Crystal	Case	Theory	Remark	Result
single F atom on freestanding graphene with a pore formed by removing one C₆ ring and replacing the 6 edge atoms with O	at the transition state for passing through	r²SCAN+rVV10	an electronic state is unsure	guest harmonic frequency ω (highest mode, sheet held rigid) 179 cm-1; 2nd largest harmonic wavenumber from the guest-only partial Hessian (sheet frozen) 153 cm-1
single Si atom on free-standing 1L h-BN with a 21.8° 5–7 tilt grain boundary and B–B bonds	the relaxed defect's two sides differ, and one is called the upper, at the transition state for passing through	r²SCAN+rVV10	bonds of the sheet break open	guest harmonic frequency ω (highest mode, sheet held rigid) 635 cm-1; 2nd largest harmonic wavenumber from the guest-only partial Hessian (sheet frozen) 543 cm-1; harmonic frequency of the adsorbate's 3rd highest mode (substrate held fixed) 141 cm-1
one H atom on free-standing graphene with a six-atom hole (one ring) whose 6 rim atoms each carry one H	at the transition state for passing through	r²SCAN+rVV10	changing places with one of the sheet's atoms may be far easier; changing places with one of the sheet's atoms is probably far easier	guest harmonic frequency ω (highest mode, sheet held rigid) 518 cm-1; 2nd largest harmonic wavenumber from the guest-only partial Hessian (sheet frozen) 515 cm-1; partial-Hessian harmonic wavenumber of the guest, 3rd highest mode, imaginary reported as negative -304 cm-1
isolated CO molecule on free-standing 1L h-BN with an 16-atom pyrene-type pore whose 10 rim atoms are each bonded to one H	the relaxed defect's two sides differ, and one is called the upper, at the transition state for passing through	r²SCAN+rVV10	within the noise	2nd largest harmonic wavenumber from the guest-only partial Hessian (sheet frozen) 50 cm-1; harmonic frequency of the adsorbate's 3rd highest mode (substrate held fixed) 43 cm-1; 4th highest harmonic vibrational frequency of the guest with the sheet fixed 18 cm-1; harmonic wavenumber of the guest with the sheet held still (5th highest mode, negative if imaginary) -36 cm-1; imaginary frequency along the reaction coordinate with the sheet fixed 73 cm-1